Simulation summary

IGZO (R3m), W_In defect, ordered model, charge +2, 1 unpaired electron
functional: GGA-PBEsol
remark: its small supercell probably lowers the symmetry; sensitive to a small gap between the defect's levels
on-site force constant of W (softest direction): 20.6 eV/Å²
on-site force constant of W (intermediate direction): 30.0 eV/Å²
on-site force constant of W (stiffest direction): 30.8 eV/Å²